With r2SCAN, we obtain for NbPt2Cu (I4/mmm) an interband contribution to ε2 at 0.5 eV of 47, an interband contribution to ε2 at 0.75 eV of 38, an interband contribution to ε2 at 1 eV of 34, an interband contribution to ε2 at 1.25 eV of 31, an interband contribution to ε2 at 1.5 eV of 24 and an interband contribution to ε2 at 2 eV of 21.